Calculated properties

compound  system  theory  remark  result
NH<sub>3</sub> on GaAs(110) with every top Ga capped by one OH and every top As capped by one H  coverage 0.74 per nm², intact  rev-vdW-DF2//r²SCAN+rVV10  not checked against measurements; the surface is metastable, as it has a lower form; at best metastable, as a reacted form is lower in r2SCAN+rVV10; a bond of the surface opens  adsorption energy (negative if bound) -0.69 eV
amorphous mixed oxide of indium, gallium and zinc in the atomic proportions 1:1:4  O atom (bonded to 3 In and 1 Zn; 2.80 Å from the defect) at interstitial H (charge +1; as a hydroxyl; nearest metals Ga at 2.5 Å, Zn at 2.5 Å, Zn at 2.6 Å, Zn at 2.7 Å and In at 2.8 Å)  r2SCAN  such values missed their lab check; a learned potential made the glass  C_Q (e²qQ/h) of ¹⁷O -2.36 MHz; quadrupolar asymmetry parameter η<sub>Q</sub> 0.74